r²SCAN predicts that monoclinic magnesium manganese scandium sulfide (MgMnScS₄) (C2/c) has an elastic stiffness C44 of 34.8 GPa, an elastic stiffness C55 of 36.1 GPa, an elastic stiffness C66 of 40.5 GPa, an elastic stiffness C15 of -3.2 GPa, an elastic stiffness C25 of 1.7 GPa and an elastic stiffness C35 of -4.6 GPa.
r²SCAN gives trigonal yttrium silver sulfide (YAgS₂) (P3m1) an elastic stiffness C11 of 111 GPa, an elastic stiffness C12 of 46.0 GPa, an elastic stiffness C13 of 45.9 GPa, an elastic stiffness C33 of 95.8 GPa, an elastic stiffness C44 of 6.6 GPa and an elastic stiffness C14 of 0.8 GPa.
r²SCAN+rVV10 predicts that monoclinic La₃AsNS (P2₁/m) has a R at λ = 450 nm of 29 %, a R at λ = 550 nm of 26 %, a R at λ = 633 nm of 24 % and a R at λ = 650 nm of 24 %.
r²SCAN gives orthorhombic TmLiSiO₄ (Pnma) (remark: 4f levels left out) a pressure derivative of the band gap of 59.7 meV/GPa, a computed dE_g/d ln V of -5.81 eV, a computed hydrostatic deformation potential of the lowest direct gap (dE/d ln V) of -4.49 eV and a bulk modulus (K) of 97.5 GPa.
r²SCAN+U+rVV10 gives triclinic VI₂·2H₂O (P1̄) a nearest-neighbour O–H distance of 0.97 Å, a nearest-neighbour V–O distance of 2.13 Å and a nearest-neighbour H–I distance of 2.59 Å.
r²SCAN+U+rVV10 predicts that monoclinic potassium calcium titanium chloride (KCaTiCl₆) (C2/c) has a mean Ti spin magnetic moment including the spin polarization it induces of 1 μB.
r²SCAN gives monoclinic CsTmP₄O₁₂·6H₂O (C2/c) a me* of 0.54 m₀.
r²SCAN gives Sr3La3Si4 (Amm2) a heat of formation of -0.60 eV atom⁻¹.